Crystal; Space group; Case; Theory; Remark; Result
cubic gallium arsenide; -; S_As-N_As associate, charge +1, Cs symmetry, local vibrational mode: the 2nd highest of 3; HSE06 at r²SCAN's lattice; the cell may be too small; harmonic wavenumber for a supercell of 64 lattice sites with single-k-point sampling 463 cm-1
N on O's site near the interface of amorphous HfO2 on amorphous InGaZn4O7; -; 6.5 Å into the amorphous InGaZn4O7 from interface 2, at a site bonded to 1 Ga + 1 In + 2 Zn; DFT (r2SCAN); "one site in one model; includes a wider rearrangement of the stack; not converged with the cell's size; the same calculation in HSE06 missed its lab check"; "effective correlation energy U for defect charge q = +1 -1.05 eV; effective correlation energy U for defect charge q = 0 0.47 eV"
substitutional V on the Ti site in amorphous Ti35Al15N50; -; mean over sites; RPBE on r²SCAN geometries; "not checked against measurements; a learned potential made the glass"; E_sub (vs. bulk V and bulk Ti) 1.10 eV
bare Mo(110) surface; -; "reaction W(CO)5* → W(CO)4* + CO* (further dissociation; following W(CO)6 → W(CO)5* + CO*; the grafted W is bonded to four Mo of the surface), 1.12 nm² cell"; RPBE//r²SCAN+rVV10; "not checked against measurements; the products lie above the transition state; the saddle covers only part of the step"; energy barrier from a local minimum to a saddle point, largest along the path 0.47 eV
hexagonal lanthanum oxide; -; Y_La-N_O associate, charge 0, spin 1/2, on the O site with 6 La at a mean 2.73 Å, about Cs symmetry, nucleus: Y with 6 O at 2.24 to 2.73 Å and 1 N at 2.69 Å, part of the defect, 2.69 Å from the atom with the most spin; DD-PBE0 on HSE06 geometries; the isotropic part lacks core polarization; "A_iso(⁸⁹Y) 3.93 MHz; anisotropic ⁸⁹Y hyperfine parameter b (A∥ = a + 2b) -0.52 MHz"
TaCl5 adsorbed on the Al-terminated Al3Ta(110) surface pre-covered by 17.9 Ta nm⁻²; -; 1.4 nm² cell; optB88-vdW//rev-vdW-DF2; "the same calculation in rev-vdW-DF2 missed its lab check on clean surfaces; an adsorbed state may be short-lived; it may split as it lands"; "binding energy to the surface (negative if bound) -6.63 eV; coverage-induced change in adsorption energy from the clean surface (positive if weaker) -4.30 eV"
NH2/NH-terminated a-Si3N4 (4.3 NH2 nm⁻², 4.3 NH nm⁻²); -; "etch step (*N)2SiF2 + HCl(g) → (*N)SiClF2 + *NH (HCl breaking the Si-N back bond; once the site has reacted with 1 HF), at the Si that starts bonded to F at 1.59, F at 1.60, N at 1.71 and N at 1.73 Å, whose 1.71 Å bond breaks, 1.16 nm² cell"; rev-vdW-DF2//r²SCAN+rVV10; "r2SCAN+rVV10 missed its lab check on barriers; a higher saddle may lie on the way; its edge-sharing tetrahedra may be unusually reactive; one patch of a glass that a learned potential made; one site of one small amorphous model; the saddle covers only a later part of the step; the saddle may be that of another motion; the surface is metastable, as it has a lower form"; E(TS) − E(separated reactants) 0.52 eV
hydrolysis TS of the W-O bond in the WO3 cluster model WO2(OH)-OWO2OH, solvated in water; -; "4 further explicit waters, in pure water, hydrolysis; at this point: W-O breaks"; ωB97M-V/SMD//B3LYP-D4; -; "W-O Wiberg bond order (bond to the leaving group) 0.03; IAO partial charge of the central W 2.09 e; IAO charge q(O) of the leaving atom -0.72 e"
protonolysis reaction NbF4I(g) + HI(g) → NbF3I2(g) + HF(g); -; -; ωB97X-D3(BJ); -; "reaction entropy ΔS_r (298 K, 1 bar) -6.5 J/(mol K); change in zero-point energy on reaction 5.8 kJ mol⁻¹"
single interstitial Rh atom in a-Nb2O5; -; charge +1, mean over cells' lowest sites; DFT (r2SCAN); "this method missed its lab check; a learned potential made the glass"; shortest Rh–X distance (X = any atom) 1.99 angstrom
amorphous InGaZnO4 with a low mass density of 4.75 g cm⁻³; -; O atom (neighbours In at 2.07 Å (which has 5 O), In at 2.12 Å (5 O), In at 2.16 Å (5 O)), defect-free, quenched sample 8, 1 eV broadening, energy scale calibrated to ZnO's measured peak; r²SCAN with half a core hole; "not checked against measurements; a learned potential made the glass"; "O K-edge σ_abs at peak 1 of 3 0.93 Mb; maximum cross-section σ_max of O K-edge absorption peak 2 of 3 0.84 Mb; O K-edge NEXAFS cross section at the 3rd of 3 maxima 0.96 Mb"
bixbyite indium oxide; Ia-3; point defect As_O, charge +3, As relaxed off the site, like an interstitial beside a vacancy; r²SCAN + T-matrix; "not checked against measurements; the defect's scattering is probably a little low; a charged defect's resonance can depend on the cell's size"; lowest resonant phonon-scattering frequency, sharp or broad, from the scattering phase shifts 1.6 THz
pristine Co(0001); -; "surface Co atom (bonded to 9 Co, and to Cl and In of the adsorbate; 0.1 Å above the adsorbate-free surface's top heavy atom) beside reacted InCl3 (split into In (on Co) and 3 × Cl (on Co)), coverage 1.19 per nm²"; RPBE ΔSCF on r²SCAN+rVV10 geometries; "its lab check passed, but had no case like this; other products may be lower; about the mean of a spin-split line"; Co 2p3/2 core-level shift with respect to the substrate line -0.21 eV
Pd at the coincidence interface of Ru(0001) with O-terminated α-quartz SiO2(0001); -; most stable site, one solute atom per 0.82 nm², matched at 13:4 surface cells, rotated by 13.9°, SiO2 strained by -0.9% and -0.9%; DFT (r2SCAN); an idealized interface, with no sites tried inside the SiO2; "closest Pd-Ru separation at the solute atom 2.66 angstrom; closest Pd-O separation at the solute atom 2.74 angstrom; closest Pd-Si separation at the solute atom 3.55 angstrom; net Bader charge of the Pd solute -0.08 e; Voronoi volume V_V of solute Pd 15.6 Å^3"
HfSiO4; I41/amd; Si on Hf's site next to Y on Hf's site, charge 0, spin 1/2, about Cs symmetry, nucleus: Y with 8 O at 2.20 to 2.50 Å, part of the defect, 2.5 Å from the atom with the most spin; DD-PBE0 on HSE06 geometries; a lower, rearranged state exists; spin-up minus spin-down electron count in the atom's Voronoi cell -0.004 electrons
a-HfO2 (6.7 OH/nm²); -; band of the O-H stretch of OH bonded to Hf (one mode per cell) at the reacting site before the step O-H* + SiMe3(NMe2) → O-SiMe3* + HNMe2, 1.2 nm² cell; rev-vdW-DF2; "not checked against measurements; one small patch, and a learned potential made the glass"; IR intensity per cell with the field normal to the surface 0.5 km/mol
N on Si's site with added H near the interface of SiO2 on Si(001) (model 2); -; 0.8 Å into the amorphous SiO2 from interface 1; HISS; "one site in one model; one charge is only metastable; includes a wider rearrangement of the stack; its rebonding leaves an atom further out short of a bond; its depth differs with its charge; the same calculation in HSE06 missed its lab check"; "trap energy E_T − E_V for the +2/0 transition, referenced to the Si valence band -0.33 eV; trap energy E_T − E_V for the +1/0 transition, referenced to the Si valence band -0.84 eV"
α-cristobalite SiO2(101) with 4.9 Si-CH3 per nm²; -; etch step (*O)3Si(CH3) + HF(g) + HF(g) → (*O)3SiF + CH4(g) + HF(g) (HF replacing CH3, with a second HF as the proton's relay), 1.63 nm² cell; HSE06-D3(BJ)//r²SCAN+rVV10; not checked against measurements; "coadsorption energy E_coads of both reactant molecules (negative = bound) -0.86 eV; overall reaction energy (isolated reactants to isolated products) -1.50 eV; ΔE_rxn from isolated reactants to adsorbed products (before desorption) -1.89 eV; total desorption energy of the two gaseous products 0.39 eV"
gas-phase protolysis Rh(EtCp)(chd) + HI → Rh(chd)I + EtCpH; -; EtCpH: 1-ethylcyclopentadiene, chd: 1,3-cyclohexadiene; ωB97X-D3(BJ); -; "Rh-I bond length in the first product (bond formed by the reaction) 2.54 angstrom; MBO(Rh–I) for the new bond in the first product 0.95; Rh Hirshfeld charge (first product) 0.26 e; r(H–C) for the bond formed in the second product 1.11 angstrom; Mayer bond index for the H-C bond formed in the second product 0.92"
polar Pca2_1 Hf0.5Zr0.5O2(001) slab between the (110) faces of two molybdenum electrodes shorted together; -; 8 cation planes thick, ordered alloy, bcc Mo strained to fit the film, abrupt single-domain model, polarization counted from cubic fluorite, polarized from bottom to top, with one added H atom between cation planes 1 and 2 from the bottom, one per 79 Å², neutral cell, planes counted from the interface that the polarization points away from; r²SCAN+rVV10; not checked against measurements; "defect-induced Δ(E_band − E_F) in cation plane 7 -0.05 eV; defect-induced Δ(E_band − E_F) in cation plane 8 0.00 eV"
hydroxylated tetragonal SrTiO3(001), SrO-ended, with 3.3 OH that bridge two Sr and 3.3 lattice OH per nm²; -; etch step *Ti + *OH + HF(g) + HF(g) → *Ti-F + HF(g) + H2O(g) (HF turning OH into H2O, with a second HF as the proton's relay, with its F going to Ti), 1.21 nm² cell; rev-vdW-DF2//r²SCAN+rVV10; "not checked against measurements; the surface is metastable, as it has a lower form"; overall reaction energy, separated reactants to separated products -0.30 eV
h-boron nitride; -; point defect Al_B, net spin 0 μB at charge 0 and 1 μB at charge -1; hybrid DFT (HSE06); one charge is never the lowest (negative U); "charge-state transition level (0/−) referenced to the VBM 5.21 eV; charge-state transition level (0/−) under the CBM 0.34 eV"
reaction Ru(EtCp)(dmpd)* → Ru(cyclo[C(CH2CH3)CCHCHCH])(dmpd)* + H* on Ru(10-15); -; dmpd: 2,4-dimethylpentadienyl; harmonic transition-state theory on RPBE//rev-vdW-DF2; "the barrier may be far too high, as the path may not begin at the reactant's lowest pose; no saddle, as the path falls straight to the products"; "log10 of the rate constant of the forward reaction in s⁻¹ at 200 °C 6.6; log10 of the rate constant of the forward reaction in s⁻¹ at 300 °C 7.6; log10 of the rate constant of the forward reaction in s⁻¹ at 400 °C 8.3; log10 of the fraction of gas-phase collisions with the surface that lead to reaction at 300 °C 0.0"
amorphous 5:1:3 indium-gallium-zinc oxide; -; Zn atom (bonded to 4 O at 1.84 to 2.05 Å), defect-free, quenched sample 6; DFT (r2SCAN); "such values missed their lab check; a learned potential made the glass"; "⁶⁷Zn quadrupolar coupling constant C_Q -26.2 MHz; quadrupolar asymmetry parameter η_Q 0.89"
In-Zn-O in the amorphous phase (In:Zn at. ratio 1:2); -; "O atom (bonded to 2 In and 3 Zn; 3.89 Å from the defect) at interstitial H (charge -1; as a hydroxyl; nearest metals Zn at 2.7 Å, In at 2.7 Å, Zn at 2.8 Å, Zn at 3.1 Å and Zn at 3.1 Å)"; DFT (r2SCAN); "such values missed their lab check; a learned potential made the glass; it may ionize in a larger cell; metals trap two of the electrons, and in HSE06 such forms are almost never as stable as charge +1; includes a lasting rearrangement of the glass"; "¹⁷O NMR quadrupolar coupling parameter C_Q -2.25 MHz; quadrupolar asymmetry parameter η_Q 0.88"
gaseous H2S; -; name: hydrogen sulfide; binary-encounter-Bethe (BEB) theory on G0W0 levels//ωB97X-D3(BJ); not checked against measurements; "k_ion (Maxwellian electrons, k_BT = 2 eV) 1.4e-16 m³/s; k_ion (Maxwellian electrons, k_BT = 3 eV) 1.1e-15 m³/s; k_ion (Maxwellian electrons, k_BT = 5 eV) 7.3e-15 m³/s; k_ion (Maxwellian electrons, k_BT = 10 eV) 3.6e-14 m³/s"
In-Zn-O in the amorphous phase (In:Zn at. ratio 2:1); -; "O atom (neighbours In at 2.10 Å (which has 5 O), In at 2.11 Å (3 O), In at 2.29 Å (6 O); 2.41 Å from the defect) at an O vacancy (charge 0; the missing O was bonded to 4 In; nearest metals In at 1.7 Å, In at 2.4 Å, In at 2.5 Å, In at 2.8 Å and Zn at 3.7 Å)"; r²SCAN with half a core hole; "such values missed their lab check; a learned potential made the glass; includes a lasting rearrangement of the glass"; "O K-edge absorption onset shift relative to the same atom without the defect -1.37 eV; E_centroid(with defect) − E_centroid(without defect) for the same atom's O K-edge absorption -0.24 eV"
[Ce(C4H5NO4)(H2O)6]⁺(aq); -; "tricapped trigonal prismatic, doublet, ligand bound by 1 amine N and 2 carboxyl O; ligand, in any protonation state: iminodiacetate"; ωB97M-V/SMD//B3LYP-D4 with no outer waters; a structure keeps a stray imaginary mode; "WBI(Ce–O_carboxyl) 0.44; Ce–N(amine) Wiberg bond index 0.29; Ce–O_w Wiberg bond index (min) 0.26; WBI_max(Ce–OH₂) 0.28"
hydroxylated monoclinic ZrO2(-111), with 4.5 bridging OH per nm²; -; band of the O-H stretch of weakly hydrogen-bonded OH bonded to Zr (one mode per cell) at the reacting site after the step O-HfCl3* + H2O → O-HfCl2(OH)* + HCl (earlier: HfCl4 binds at O-H and loses Cl as HCl), 1.3 nm² cell; DFT (PBEsol); the product may have lower forms; avg. bond length (stretching bonds) 0.976 angstrom
Mo3Si; Pm-3n; Cu on Si's site; RPBE on r²SCAN geometries; not checked against measurements; Cu impurity formation energy, referenced to bulk Cu and bulk Si 1.43 eV
gas-phase dissociative ionization e⁻ + Si(NMe2) → Si + NMe2⁺ (rearranged) + 2 e⁻; -; -; CCSD(T)//ωB97X-D3(BJ); not checked against measurements; thermochemical threshold at 0 K 9.68 eV
Mg_2/W2N(001), tetragonal β-Mo2N prototype, unterminated; -; lowest form found, unreacted with the surface; RPBE; "the same calculation in r2SCAN+rVV10 missed its lab check; the surface is metastable, as it has a lower form"; "binding energy per atom relative to isolated adatoms (positive = bound) 0.12 eV; detachment energy of one atom to an isolated adatom 0.25 eV; per-atom energy with the bulk metal as zero -0.22 eV; binding energy per atom relative to free atoms (positive = bound) 1.56 eV"